Computed values

| compound | symmetry | case | method | remark | result |
|---|---|---|---|---|---|
| gaseous MnMe(CO)4 | - | name: tetracarbonyl(methyl)manganese | binary-encounter-Bethe (BEB) theory on Hartree-Fock orbitals with an ωB97M-V threshold | not checked against measurements; Hartree-Fock's electronic state may differ from DFT's | peak value of the total electron ionisation cross-section Q_ion 16.2 Å²; electron energy at the ionization cross section maximum 96 eV |
| reaction AlCl* → Al* + Cl* on Al/Ni-terminated NiAl(110) precovered with 10.7 O per nm² | - | 0.94 nm² surface supercell | optB88-vdW//rev-vdW-DF2 | the same calculation in rev-vdW-DF2 missed its lab check on clean surfaces' barriers; the surface itself rearranges; any barrier to entering the layer is left out; only an estimate, as no saddle converged; the top lies below the separated reactants or products | transition-state energy referenced to the vapour-phase reactant -2.73 eV |
| am-InGaZnO4 | - | In atom (bonded to 4 O; 3.15 Å from the defect) at interstitial H (charge -1; as H on metal; nearest metals In at 1.8 Å, In at 1.8 Å, Ga at 2.7 Å, Ga at 3.1 Å and In at 3.2 Å) | LAK on r2SCAN geometries | such values missed their lab check, which had only other elements; a learned potential made the glass; usually not the lowest form at this charge | ¹¹⁵In nuclear quadrupole coupling constant (C_Q) -163 MHz |
| gaseous GaMe(CF3) | - | name: methyl(trifluoromethyl)gallium | ωB97M-V//ωB97X-D3(BJ) | not checked against measurements | vertical ionization potential 8.15 eV; adiabatic ionization energy 6.99 eV; electron affinity (vertical) 1.35 eV; EA_adiab 1.90 eV; anion VDE 2.29 eV |
| zincblende AlSb | - | germanium incorporated on the antimony sublattice, q = -1, n_def = 1 × 10²⁰ cm⁻³, no scattering by free carriers | PBEsol (partly with r2SCAN force constants) + T-matrix and Boltzmann transport | the same calculation in r2SCAN missed its lab check on dopants that give free carriers; the defect's scattering is probably a little low | decrease in the lattice contribution to the thermal conductivity at 300 K 20 %; increase in thermal resistivity at 300 K 6.0 m K/kW |
| Si(NH2)3-NHSiF3 + H3O⁺ acid hydrolysis reaction in water (Si–N cleavage, silicon nitride cluster model) | - | 3 additional explicit H₂O, etchant at 1 mol L⁻¹, associative reaction path | ωB97M-V/SMD//B3LYP-D4 | this method missed its lab check; probably overstates the barrier, as another protonated group would leave first; ωB97M-V's Si-N barriers are far below those from measured etch rates | ΔE‡_elec(gas) contribution to ΔG‡ (25 °C) 144.5 kJ mol⁻¹; continuum solvation contribution to ΔG‡ at 25 °C -33.9 kJ mol⁻¹; ΔZPVE term in ΔG‡ (25 °C) -4.0 kJ mol⁻¹; finite-temperature enthalpy correction to the Gibbs free energy barrier (without ZPVE) at 25 °C -3.5 kJ mol⁻¹; entropy term (-TΔS) of the free energy barrier at 25 °C 6.7 kJ mol⁻¹ |
| SrTiO3 (perovskite, 4 f.u.) with Zn-for-Ti substitution (×1) and O vacancy (×1) | - | most favorable arrangement found, cell and ions relaxed, space group Cm (No. 8), referred to pseudo-cubic axes a ≤ b ≤ c | GGA-PBEsol | the same calculation in PBEsol on the r2SCAN+rVV10 structure missed its lab check | a-axis high-frequency permittivity ε_∞ 5.41; high-frequency dielectric constant along b 5.27; optical permittivity ε_∞ along c 5.10 |
| H_i in a-In-Zn-O (In:Zn = 1:2) | - | number of atoms: 156, sample index: 2 | HISS | a learned potential made the glass; not checked against measurements; corrected for the glass's own relaxation | +1/-1 charge-state transition level measured downward from the CBM (each charge at its preferred site, non-hydride configurations excluded at -1) -0.81 eV; (+1/-1) charge transition level below the conduction band minimum, between the most stable site of each charge state -0.45 eV |
| hydrogen-terminated Si(001)-2×1 surface with SB steps in the rebonded configuration | - | reaction SnH4(g) + H* → SnH3* + H2(g) (exchange with a surface group; the two bonds swap partners) at a surface Si atom that is rebonded to a step, surface cell area 4.73 nm² | HSE06-D3(BJ)//r2SCAN+rVV10 | not checked against measurements; a lower path may exist | activation barrier from the adsorbed state 2.21 eV; energy of the transition state above the separated reactants 1.84 eV; reverse activation energy from the adsorbed products 2.48 eV; effective energy barrier including the desorption step (largest climb from any state to any later state) 2.21 eV |
| clean TiO2 anatase (101) | - | ordered monolayer of the carboxylic acid C5H10O2 (R-COOH → RCOO* + H*, R = butyl, H* on a surface anion), 5.17 × 10¹⁴ molecules/cm², 2 per cell | optB88-vdW on rev-vdW-DF2 geometries | not checked against measurements; protons moved, so the layer isn't quite the equation's product | per-molecule reaction energy ΔE_r (from the uncoated surface and gaseous reactant, ΔE_r < 0 favorable) -1.73 eV |
| clean W(110) | - | Cl atom (in Cl2Si; bonded to Si) of reacted Si2Cl6 (split into ClSi (on W), Cl2Si (on W) and 3 × Cl (on W)), 0.88 nm⁻² coverage | PBEsol ΔSCF on r2SCAN+rVV10 geometries | not checked against measurements; other products may be lower | Cl 2p3/2 XPS chemical shift referenced to Cl bonded to Si in the free Si2Cl6 molecule after addition of the adsorbate-free surface's work function -2.59 eV |
| dissociation of adsorbed SiF2N(CH3)2 into adsorbed N(CH3)2 and adsorbed SiF2 on the Ru/Si-terminated (110) surface of CsCl-type RuSi | - | - | harmonic transition-state theory on optB88-vdW//rev-vdW-DF2 | the same calculation in rev-vdW-DF2 missed its lab check on barriers | log10(k_f/s⁻¹) at 200 °C 3.7; log10(k_f/s⁻¹) at 300 °C 5.5; log10(k_f/s⁻¹) at 400 °C 6.7; base-10 logarithm of the per-site reverse rate constant in s⁻¹ at 300 °C and unit coverages 11.9 |
| polar orthorhombic (Pca21) Hf0.5Zr0.5O2 | - | (001) film biaxially strained by +2%, one Hf16Zr16O64 SQS, P reversal in 32 f.u., lowest path found, path unconstrained | r2SCAN+rVV10 | not checked against measurements; the path passes a structure below both polar states; its saddle is one of uniform reversal | ferroelectric switching barrier 19.9 meV per formula unit |
| amorphous In-Ga oxide (In:Ga = 1:2) | - | Ga atom (bonded to 5 O; to 4 O without the defect; 3.44 Å from the defect) at an O vacancy holding one H (charge +1; as H on metal; the missing O was bonded to 2 In and 2 Ga; nearest metals Ga at 1.8 Å, Ga at 2.2 Å, In at 2.3 Å, In at 2.7 Å and Ga at 3.5 Å) | r²SCAN | not checked against measurements; a learned potential made the glass; includes a lasting rearrangement of the glass; without the cell's charged background, about 0.2 eV higher per unit of positive charge; with the core hole its sign may differ | initial-state chemical shift of the Ga 1s binding energy from its mean in the defect-free film -0.15 eV; change in the atom's initial-state Ga 1s binding energy on introducing the defect -0.19 eV |
| monoclinic ZrO2 | P21/c, No. 14 | interstitial ruthenium atom | r2SCAN with HSE06 band edges | a lower state may be missing; such peaks were too low in GaN | luminescence peak if a centre of charge +1 captures a hole radiatively 1.34 eV |
| amorphous In-Ga-Zn-O (In:Ga:Zn = 1:4:1) | - | O atom (bonded to 2 Ga and 1 Zn; 3.02 Å from the defect) at an O vacancy (charge 0; the missing O was bonded to 3 Ga; nearest metals Ga at 1.6 Å, Ga at 1.7 Å, Ga at 2.4 Å, Ga at 2.8 Å and Ga at 3.2 Å) | r²SCAN | not checked against measurements; a learned potential made the glass; with the core hole its sign may differ | initial-state chemical shift of the O 1s binding energy from its mean in the defect-free film -0.01 eV; change in the atom's initial-state O 1s binding energy on introducing the defect 0.01 eV |
| the reaction H2* + F* → HF* + H* on Si-terminated C54-TiSi2(111) | - | - | harmonic transition-state theory on RPBE//rev-vdW-DF2 | DFT didn't follow the whole path | log10 of the forward rate constant in site⁻¹ s⁻¹ at 200 °C and unit coverages -4.1; log10 of the forward rate constant in site⁻¹ s⁻¹ at 300 °C and unit coverages -1.8; log10 of the forward rate constant in site⁻¹ s⁻¹ at 400 °C and unit coverages -0.2; base-10 logarithm of the per-site reverse rate constant in s⁻¹ at 300 °C and unit coverages 7.9 |
| ZrCl4 on amorphous Al2O3 with 7.2 OH/nm² | - | undissociated, 0.90 molecules/nm² | r2SCAN+rVV10 | one small patch, and a learned potential made the glass; the surface is metastable, as it has a lower form; a bond of the surface opens | deformation energy of the surface 1.53 eV; adsorbate preparation energy 2.44 eV; interaction energy of the strained adsorbate and surface in the distortion/interaction analysis -6.60 eV; E_c^nl contribution to E_ads -0.57 eV; adsorption-induced change in zero-point energy 0.03 eV; maximum harmonic frequency of the adsorbate 364 cm^-1 |
| TiO2/SnO2 superlattice (anatase structure, (001) orientation) | - | alternating 1 and 1 cation layers, stress-free, space group I-4m2, axes of the ideal anatase cell with a ≤ b | GGA-PBEsol | the same calculation in r2SCAN+rVV10 missed its lab check | soft-mode wavenumber along a 100 cm^-1; frequency of the soft mode polarized along b 100 cm^-1; soft-mode frequency ω_s in the c direction 318 cm^-1; relative weight of the soft mode in the phonon part of the permittivity (E ∥ a) 0.36; soft-mode dielectric strength normalised to the sum over all polar phonons (E ∥ b) 0.36; Δε_soft/ε_ion along c 0.25 |
| initial complex formed between ZrCl4 and SiF2 in the gas phase en route to the insertion product Zr(SiClF2)Cl3 | - | spin-zero state | r2SCAN-D4//ωB97X-D3(BJ) | not checked against measurements | enthalpy minus the summed enthalpies of the isolated reactants, all at 298 K -38.8 kJ mol⁻¹ |
| interstitial F in amorphous In-Ga-Zn oxide (In:Ga:Zn = 2:2:1) | - | at a site where it rests at charge -1 as a fluoride ion, with F bonded to Ga at 2.15 Å, Ga at 2.25 Å, In at 2.27 Å, Fermi level at the conduction band minimum, against ½F2 | HSE06 (relaxed in HSE06) | a learned potential made the glass; not checked against measurements; one site in one model | defect formation energy, q = -1 -2.89 eV |
| Mg-Ti co-doped wurtzite GaN with 8.33% Mg and 8.33% Ti on the cation sites | - | (0001) layer biaxially strained by 0%, one Ga40Mg4Ti4N48 quasirandom cell, no configurational averaging | DFT-LDA | not checked against measurements | static k value perpendicular to the c-axis at fixed strain 10.49; low-frequency dielectric constant for E ∥ c, clamped cell 12.24 |
| free pair of neutral gallium and bismuth atoms | - | lowest electronic state found, relative to the separated-atom limit | scalar-relativistic r2SCAN | not checked against measurements | E_int at R = 0.35 Å 8920.2 eV; E_int at R = 0.4 Å 6156.8 eV; E_int at R = 0.45 Å 4361.1 eV; E_int at R = 0.5 Å 3117.4 eV; E_int at R = 0.6 Å 1654.3 eV; E_int at R = 0.7 Å 945.6 eV |
| free pair of neutral oxygen and rhenium atoms | - | lowest electronic state found, relative to the separated-atom limit | scalar-relativistic PBE0 | not checked against measurements | E_int at R = 0.2 Å 9375.9 eV; E_int at R = 0.25 Å 5749.6 eV; E_int at R = 0.3 Å 3729.1 eV; E_int at R = 0.35 Å 2484.7 eV; E_int at R = 0.4 Å 1709.1 eV; E_int at R = 0.45 Å 1212.7 eV |
| W_Ta in a-Cu50Ta50 | - | mean across local environments, one per site | r²SCAN | not checked against measurements; a learned potential made the glass; only 2 sites gave a value | substitution energy relative to bulk W and bulk Ta 0.33 eV |
| cubic BN | F-43m, No. 216 | non-dissociated screw dislocation, 1/2⟨110⟩ dislocation, line along ⟨110⟩, most stable core structure found, dipole array with a core–core distance of 13 Å | r²SCAN | not checked against measurements | smallest B-N bond distance in the core region 1.35 Å; longest B–N bond length in the core 1.72 Å |
| interstitial H near the interface of amorphous HfO2 on amorphous Al2O3 | - | 1.9 Å into the amorphous Al2O3 from interface 2, bonded to 1 O at charge +1, bonded to 2 Hf at charge -1 | HSE | one site in one model; a metastable level; the H stays a proton, with its electrons on the stack's own atoms; its depth differs with its charge; this method missed its lab check | trap energy E_T − E_V for the 0/-1 transition, with respect to the a-HfO2 valence band 2.46 eV; trap depth below the conduction band of amorphous HfO2, 0/-1 transition 3.09 eV; trap energy E_T − E_V for the 0/-1 transition, with respect to the a-Al2O3 valence band 2.29 eV; trap depth below the conduction band of amorphous Al2O3, 0/-1 transition 3.14 eV |
| gaseous TiI3 | - | name: titanium triiodide | CCSD(T)//ωB97X-D3(BJ) | not checked against measurements; probably a little low, as the bonds to iodine come out too short | electron affinity (vertical) 2.00 eV; anion VDE 2.68 eV |
| an adlayer of MoCp on Si-terminated Mo3Si(110) | - | 1.35 nm² cell | RPBE//rev-vdW-DF2 | not checked against measurements; at best metastable in rev-vdW-DF2; lies above a mixture of thinner and denser layers in rev-vdW-DF2 | mean energy of formation per adsorbate from Mo(s), CH4(g) and H2(g) at 3.7 per nm² 6.61 eV |
| Ag adsorbed on a freestanding phosphorene monolayer | - | - | r2SCAN+rVV10 | not checked against measurements | formation enthalpy of the neutral defect with respect to fcc Ag 1.66 eV |
| the gas-phase ion-pair formation e⁻ + BMe(AsH3) → B(AsH3)⁺ + CH3⁻ + e⁻ | - | - | B2GP-PLYP-D3(BJ)//ωB97X-D3(BJ) | not checked against measurements; a ground state's spin is unsure | thermodynamic threshold (T = 0 K) 10.49 eV |
| V_O at the 180° domain wall parallel to (110) in the polar orthorhombic Pca2₁ phase of HfO2 | - | with the tetragonal pattern reversed and the polar layers in register, charge 0, defect at (0.25, 0.75, 0.25) of the non-polar parent's cell, 3-fold O site, one defect per 73 Å² of wall, wall moving with oxygen crossing the cation plane | HSE06 on r2SCAN+rVV10 geometries | not checked against measurements; depends on the cell's width | E_a for the wall step through the defect, easier direction 0.285 eV; domain-wall step barrier through the defect, harder direction 0.555 eV; highest overall energy barrier for domain-wall motion past the defect in the easier direction 0.633 eV; maximum cumulative energy rise as the domain wall passes the defect, harder direction 0.646 eV; energy barrier for moving the defect-free domain wall over the same wall area 0.308 eV |